Computed values

Ge vacancy near the interface of pseudomorphic Si on Si0.75Ge0.25(001), in Si0.75Ge0.25, 2.1 Å from interface 1, bonded to 4 Si atoms / r²SCAN (remark: one site in one model; a nearby site is lower; a lower state of another sort isn't counted; the same calculation in HSE06 missed its lab check) / effective correlation energy U (charge +1) 0.15 eV / effective correlation energy U (charge 0) 0.38 eV / effective correlation energy U (charge -1) 0.13 eV
a-In-Zn-O (In:Zn = 2:1) containing an O_i defect, site where it relaxes to a peroxide ion in the 0 charge state, with one O coordinated to In at 2.11 and 2.23 Å and the other to Zn at 1.97 Å and In at 2.20 Å / r²SCAN (remark: a learned potential made the glass; not checked against measurements, and a related check on crystals missed; a single hole may be bound too weakly; one site in one model; includes a lasting rearrangement of the glass) / effective correlation energy U 0.04 eV
hydrogen interstitial near the interface between orthorhombic Hf0.5Zr0.5O2(100) and amorphous Al2O3, 0.2 Å into orthorhombic Hf0.5Zr0.5O2 from interface 2, bonded to 1 O in charge state +1 and to 1 Al in charge state -1 / TASK (remark: one site in one model; the H stays a proton, with its electrons on the stack's own atoms; its depth differs with its charge; the same calculation in HSE06 missed its lab check) / effective correlation energy U (charge 0) -3.23 eV
In-on-Hf substitutional defect near the amorphous HfO2/amorphous InGaZn4O7 heterointerface, within a-HfO2, 1.1 Å beyond interface 2, first shell of 6 O / HSE06 (remark: one site in one model; involves a charge at which the stack's own anions bond to each other; not converged with the cell's size; this method missed its lab check) / effective correlation energy U (charge 0) -0.54 eV
N on O's site in amorphous Ga-Zn oxide (Ga:Zn = 1:1), at an O site originally bonded to Ga at 1.86 Å, Ga at 1.87 Å, Zn at 1.93 Å / HSE06 (relaxed in HSE06) (remark: a learned potential made the glass; not checked against measurements, and a related check on crystals missed; one site in one model) / effective correlation energy U 0.78 eV
Ga at the Si site near the Si3N4-on-Al0.25Ga0.75N polar-face interfaces, interface 1, a-Si3N4 on the metal face of Al0.25Ga0.75N(0001), 1.9 Å into the Si3N4, site coordinated by 4 N / HISS (remark: one site in one model; includes a wider rearrangement of the stack; involves a charge at which the stack's own anions bond to each other; the defect moves or rebonds away from this site; the same calculation in HSE06 missed its lab check) / effective correlation energy U (charge 0) -1.16 eV
interstitial N near the interface of Si4O5N2 on Si(001), 1.5 Å into the Si from interface 2, bonded to 3 Si at charge +1, bonded to 2 Si at charge -1 / r²SCAN (remark: one site in one model; includes a wider rearrangement of the stack; its rebonding leaves an atom further out short of a bond; the defect moves or rebonds away from this site; the same calculation in HSE06 missed its lab check) / effective correlation energy U (charge 0) 0.27 eV
V_Ga close to the coherent Al0.5Ga0.5N/GaN(0001) heterointerface, Al0.5Ga0.5N strained to GaN, GaN (0001) Ga-face against Al0.5Ga0.5N, interface 1, 6.2 Å into GaN, site bonded to 4 N / HSE06 (remark: one site in one model; the defect moves or rebonds away from this site; a broken-symmetry spin state; this method missed its lab check) / effective correlation energy U (charge +2) 0.03 eV / effective correlation energy U (charge +1) -0.25 eV
O vacancy near where SiO2 meets the (1-100) face of 4H-SiC, within a-SiO2, 0.4 Å beyond interface 1, first shell of 2 Si / HSE06 (remark: one site in one model; this method missed its lab check) / effective correlation energy U (charge +1) -0.53 eV
an O vacancy near the interface of amorphous ZrO2 on amorphous SiO2, 4.1 Å into the amorphous SiO2 from interface 2, at a site bonded to 2 Si / HSE06 (remark: one site in one model; not converged with the cell's size; this method missed its lab check) / effective correlation energy U (charge +1) -1.78 eV
V_Ga near the Al2O3/In0.5Ga0.5As(001) interface with As termination, depth 5.4 Å into In0.5Ga0.5As from interface 1 (top As-terminated In0.5Ga0.5As(001)/Al2O3 interface), bonded to 4 As / HSE06 (remark: one site in one model; not converged with the cell's size; this method missed its lab check) / effective correlation energy U (charge -2) -0.08 eV
interstitial germanium close to the interface of a HfO2/SiO2 bilayer on (001)-oriented Si0.75Ge0.25 biaxially strained to the Si lattice constant, 1.4 Å into the amorphous SiO2 from interface 4, the lower (001) face of Si0.75Ge0.25 against SiO2, bonded to 3 O at charge +2, bonded to 1 H + 1 O + 2 Si at charge 0 / HISS (remark: one site in one model; the defect moves or rebonds away from this site; not converged with the cell's size; its depth differs with its charge; the same calculation in HSE06 missed its lab check) / effective correlation energy U (charge +1) -2.46 eV